First-principles data

At the r²SCAN level, RhTaZn in P4/mmm shows a density of 12.80 g/cm³, an energy above competing phases of 96 meV/atom, a cohesive energy of 5.34 eV/atom and a states at Fermi level of 0.45 per eV per atom.
According to r2SCAN+rVV10, AgCu2P2 in I4/mmm has a density of 6.72 g/cm³, an energy above competing phases of 160 meV/atom, a cohesive energy of 3.66 eV/atom and a states at Fermi level of 0.26 per eV per atom.
At the r2SCAN+rVV10 level, PbSnTe2 in Fd-3m shows a density of 7.32 g/cm³, an energy above competing phases of 5 meV/atom and a cohesive energy of 3.28 eV/atom.
According to r²SCAN, AlHf3N5 in Pm has a density of 9.25 g/cm³, an energy above competing phases of 105 meV/atom and a cohesive energy of 6.90 eV/atom.
At the r2SCAN+rVV10 level, Bi4S5Te in P2_1/m shows a density of 6.98 g/cm³, an energy above competing phases of 29 meV/atom and a cohesive energy of 3.20 eV/atom.
When NbO (Pm-3m) is measured, the density is 7.26 g/cm³ (293 K) and the cohesive energy is 7.3 eV per atom (heat of atomization of crystalline solid). At the r²SCAN level, NbO in Pm-3m shows a density of 7.23 g/cm³, a cohesive energy of 6.85 eV/atom and a states at Fermi level of 0.346 per eV per atom.
According to r²SCAN, CuIrO3 in P-1 has a density of 9.36 g/cm³, an energy above competing phases of 144 meV/atom, a cohesive energy of 4.64 eV/atom and a states at Fermi level of 0.09 per eV per atom.
At the r²SCAN level, YHf3N3 in R-3m shows a density of 11.29 g/cm³, an energy above competing phases of 13 meV/atom, a cohesive energy of 7.07 eV/atom and a states at Fermi level of 0.28 per eV per atom.
According to r2SCAN+U, CuCrO3 in Im-3 has a density of 5.83 g/cm³, an energy above competing phases of 126 meV/atom and a states at Fermi level of 0.32 per eV per atom.
According to r2SCAN+rVV10, Ta4SnAs5 in C2/m has a density of 10.90 g/cm³, an energy above competing phases of 46 meV/atom, a cohesive energy of 5.73 eV/atom and a states at Fermi level of 0.20 per eV per atom.
At the r²SCAN level, GeHf2N4 in Cmmm shows a density of 9.48 g/cm³, an energy above competing phases of 15 meV/atom, a cohesive energy of 6.40 eV/atom and a states at Fermi level of 0.07 per eV per atom.
At the r2SCAN+rVV10 level, Cu2HfMnS4 in R-3m shows a density of 5.69 g/cm³, an energy above competing phases of 122 meV/atom, a cohesive energy of 4.76 eV/atom and a states at Fermi level of 0.26 per eV per atom.